First-principles data

Al₄GaP₄As [R3m, no. 160] / DFT-r2SCAN / enthalpy of formation -0.67 eV per atom
CoZr₂As₂ [P6₃/mmc, no. 194] / MS-PBEl / enthalpy of formation -1.02 eV per atom
Au₄Cu₅Sc [C2/m, no. 12] / AM05 (remark: doubtful: it includes the strain energy of another functional's geometry) / enthalpy of formation -0.17 eV per atom
IrPtPd4Au2 [I4/mmm] / PET-OMat-S (machine-learned potential) / enthalpy of formation 0.01 eV per atom